| Formula | Method | Remark | Result |
|---|---|---|---|
| tetragonal MgF₂(100) on a ML WS₂ substrate | r2SCAN+rVV10 | this method missed its lab check | out-of-plane optical permittivity ε∞,⊥ of the film 1.96 |
| P4/mmm K2PtCl4(100) on Fdd2 Ag2O3(110) | r2SCAN+rVV10 with HSE06 band edges | - | valence band discontinuity ΔEv (positive if higher in K₂PtCl₄) 0.36 eV; conduction band discontinuity ΔEc (positive if higher in K₂PtCl₄) 1.73 eV |
| H-terminated diamond(110) with a Hf₃Si₂ overlayer | r²SCAN | - | interfacial energy 1.14 J/m^2 |
| AlB2-type YSi₂(101̄1) on a trigonal Ge₂Sb₂Te₅(0001) substrate | r2SCAN+rVV10 | this method failed a lab check: work of separation | work of separation 0.53 J/m^2 |